Li2Mg2TlGaO6 in C2, no. 5 was studied in PBEsol, where its bulk elastic modulus equals 130 GPa.
AgInCl3Br in P1 was studied in GW (G₀W₀@HSE06), where its calculated band gap equals 5.20 eV.
Within SOGGA, In2Sc3P2N3 in C2/m, no. 12 is found to have a mean density of states in a window of roughly ±0.4 eV centred on EF of 0.198 states/eV per atom.
Yb3LuCo8 intermetallic in P-4m2, no. 115 was studied in HSE06 (remark: doubtful: it includes the strain energy of another functional's geometry), where its formation energy referenced to the Fd-3m phases of YbCo2 and LuCo2 equals 2.264 meV/atom.
Within r2SCAN, the yttrium gallium nitride YGa3N4 in Pmm2, no. 25 (on the lattice of InGa3N4) is found to have a mean nearest-neighbour (NN) spacing of 1.962 Å and an average nearest-neighbor distance at the 4-coordinate Y site of 2.188 Å.
Within PBEsol, TaCo2Al in P4/mmm is found to have a mean density of states in a window of roughly ±0.2 eV centred on EF of 0.711 states/eV per atom, a ⟨vF⟩ of 3.750 10⁵ m/s, a GH of 98.89 GPa, an isotropic Young's modulus in the Voigt–Reuss–Hill (VRH) scheme of 257.6 GPa, a single-crystal elastic constant C11 of 334.0 GPa and a single-crystal elastic constant C12 of 153.3 GPa.
AgTlSnCl5F in P1, no. 1 was studied in B3PW91, where its calculated band gap equals 4.05 eV.
Fr2Rb4I5Br in C2/m, no. 12 was studied in r2SCAN, where its average distance between Br and its 6 nearest neighbours equals 3.571 Å and its average distance between I and its 6 nearest neighbours equals 3.790 Å.
ScIn2BN4 in C2/m was studied in r2SCAN (remark: doubtful), where its average ε∞ equals 10.47 and its polarization-averaged long-wavelength refractive index equals 3.236.
BaAgZnAl2 intermetallic in Imm2, no. 44 was studied in PBEsol, where its mean density of states in a window of roughly ±0.2 eV centred on EF equals 0.661 states/eV per atom, its GH equals 21.74 GPa, its isotropic Young's modulus in the Voigt–Reuss–Hill (VRH) scheme equals 57.69 GPa, its polarization-averaged intraband plasma energy equals 4.531 eV, its ⟨ρλ⟩ (orientational average) equals 13.38 10⁻¹⁶ Ω m² and its νH equals 0.327.
Within PBEsol, ZrTi5AgIn intermetallic in Pmm2, no. 25 is found to have a ΔHf of -0.10 eV atom⁻¹.
the gold zirconium sulfide Au4ZrS4 in I-42m, no. 121 was studied in WC, where its calculated band gap equals 0.00 eV.
WPd3 in P63/mmc was studied in vdW-DF3-opt2, where its mean density of states in a window of roughly ±0.2 eV centred on EF equals 0.801 states/eV per atom.
Within MACE-MPA-0 (machine-learned potential), the sodium lithium antimonide NaLi2Sb in R3m, no. 160 is found to have a frequency of the lowest Γ-point optical mode (negative values denote imaginary frequencies) of 94.92 1/cm.
the tantalum cobalt germanide TaCoGe in P6_3mc, no. 186 was studied in PBEsol (remark: doubtful), where its ρab (phonon-limited, 300 K) equals 28.54 μΩ·cm, its c-axis resistivity due to electron-phonon scattering at 300 K equals 82.23 μΩ·cm, its total EPC strength λ equals 0.305 and its 300 K electron mean free path equals 51.43 nm.
Ag7Sn in Fm-3m was studied in LDA, where its mean density of states in a window of roughly ±0.2 eV centred on EF equals 0.257 states/eV per atom.
Within r2SCAN, the iridium silicide IrSi2 in Pnnm, no. 58 is found to have a ΔHf of -0.41 eV atom⁻¹.
the silver fluoride AgF3 in R-3c, no. 167 was studied in PET-OMAD-S (machine-learned potential), where its cell volume per atom equals 15.9 Å³/atom.
the mercury phosphide HgP2 in P6_3/mmc, no. 194 was studied in MACE-MPA-0 (machine-learned potential) (remark: doubtful: it relaxed to a cell whose proportions differ from the given one's by over 8%), where its cell volume per atom equals 25.1 Å³/atom.
Within PET-OMAD-S+D3(BJ) (machine-learned potential), Al2Te2ClBr in Cm, no. 8 is found to have a frequency of the lowest Γ-point optical mode (negative values denote imaginary frequencies) of 34.35 1/cm.
Ti2GaC in R3m was studied in HSE06, where its cell volume per atom equals 13.5 Å³/atom.
Within PBEsol, V5TaIr2 intermetallic in P-4m2, no. 115 (remark: without LO-TO splitting) is found to have a highest optical phonon frequency at Γ of 356 1/cm.
the calcium magnesium copper arsenide Ca3Mg2Cu2As4 in P-3m1, no. 164 was studied in PET-OMAD-S (machine-learned potential), where its cell volume per atom equals 20.8 Å³/atom.
Within HSE06, In3BN2P2 in Pm is found to have a mean density of states in a window of roughly ±0.2 eV centred on EF of 0.035 states/eV per atom.
Cu5Sn intermetallic in F-43m, no. 216 was studied in r2SCAN+SOC, where its ΔHf equals 0.09 eV atom⁻¹.
InGa3AsBi3 in R3m, no. 160 (on the lattice of InGa3AsSb3) was studied in optB88-vdW, where its mean density of states in a window of roughly ±0.2 eV centred on EF equals 0.113 states/eV per atom.
the vanadium iridium germanide V6IrGe in Pm-3, no. 200 was studied in r2SCAN-L, where its mean density of states in a window of roughly ±0.2 eV centred on EF equals 1.056 states/eV per atom.
Within GLLB-SC, NBrCl in P-1, no. 2 (+1.6% biaxial strain in the (100) plane) is found to have a calculated band gap of 3.48 eV.
Within r2SCAN, the yttrium aluminum nitride YAlN2 in P3m1, no. 156 is found to have a frequency of the lowest Γ-point optical mode (negative values denote imaginary frequencies) of 175.3 1/cm, an isotropic average of the lattice thermal conductivity tensor at 300 K of 20.71 W/m-K, an in-plane (⊥ c) lattice thermal conductivity at 300 K of 21.92 W/m-K, a c-axis component of the lattice thermal conductivity tensor at 300 K of 18.29 W/m-K and a Tr(κL)/3 at 300 K with zero isotopic mass variance of 20.72 W/m-K.
Within Stillinger-Weber (force field), the cadmium mercury zinc sulfide Cd2HgZnS4 in P-4m2, no. 115 is found to have a single-crystal elastic constant C44 of 32.94 GPa, a νH of 0.298, a longitudinal wave speed cL in a polycrystal of 4.522 km s⁻¹, a speed of sound (shear waves, polycrystal) of 2.424 km s⁻¹ and an elastic Debye temperature θD of 281.2 K.
InAl4N2As3 in I-4m2, no. 119 was studied in r2SCAN, where its cell volume per atom equals 17.7 Å³/atom.
Within LDA, NbV2 intermetallic in Fd-3m, no. 227 is found to have a mean density of states in a window of roughly ±0.2 eV centred on EF of 1.418 states/eV per atom.